DFT results

formula & space group & system & theory & remark & result \\
\hline
NpS & Fm-3m & (001) surface, 5.4 Å film & PBEsol+D4 & - & total magnetic moment per atom 2.04 μ_B/atom \\
Rh3CuAl4 & Pmmm & neutral Al vacancy (next to 4 Cu and 4 Rh), 32-atom cell, from the pure elements & DFT (PBEsol) & - & E_f 2.29 eV \\
PtTeSe4 & - & sheet & DFT (PBEsol) & - & E_vac − E_VBM 5.20 eV \\
GaPtSi & P4/nmm & (101) surface plane, 10.1 Å film & rev-vdW-DF2 & doubtful: it includes the strain energy of another functional's geometry & surface energy 1.07 J/m2 \\